## Ca2MgPd2 in #71
r²SCAN results
remark: not checked against measurements
electron-phonon interaction constant lambda: 0.169
electron–phonon transport coupling parameter λ_tr for current along a: 0.161
electron–phonon transport coupling parameter λ_tr for current along b: 0.173
λ_tr along the c axis: 0.163
logarithmic average phonon frequency ω_log: 13.9 meV